compound; space group; case; functional; V/N [Å³ per atom]
C18H12Br4; P-1; +1.2% biaxial strain in the (001) plane; HSE06+D3; 13.4